First-principles data

Crystal, Functional, Remark, Result
CH₃OH* + O* → CH₃O* + OH* on Mo(110), harmonic transition-state theory on RPBE//rev-vdW-DF2, a lower minimum lies just before the saddle, log10 of the forward rate constant in site⁻¹ s⁻¹ at 200 °C and unit coverages 9.0; log10 of the forward rate constant in site⁻¹ s⁻¹ at 300 °C and unit coverages 9.5; log10 of the forward rate constant in site⁻¹ s⁻¹ at 400 °C and unit coverages 9.9
CH₃C(O)CCHC(CCH)CH(CH)CH₂* → CH₃C(O)CCHC(CCH)CH(C)CH₂* + H* on Ru(10-15), harmonic transition-state theory on optB88-vdW//rev-vdW-DF2, the same calculation in rev-vdW-DF2 missed its lab check on barriers, log10 k_fwd (s⁻¹) at 200 °C 10.1; log10 k_fwd (s⁻¹) at 300 °C 10.7; log10 k_fwd (s⁻¹) at 400 °C 11.1; log10 of the reverse reaction rate per site in s⁻¹ at unit coverages and 300 °C 9.3